First-principles data

Crystal  System  Theory  Remark  Quadrupole coupling C_Q of ¹⁷O [MHz]  Field-gradient asymmetry η
InGaZnO4 (amorphous, low density, 5.53 g/cm³)  O atom (bonded to 1 In, 2 Ga and 1 Zn; 3.99 Å from the defect) at interstitial H (charge +1; as a hydroxyl; nearest metals Zn at 2.4 Å, Zn at 2.4 Å, Zn at 2.4 Å, Ga at 2.4 Å and In at 2.7 Å)  DFT-r2SCAN  such values missed their lab check; a learned potential made the glass  -2.22  0.45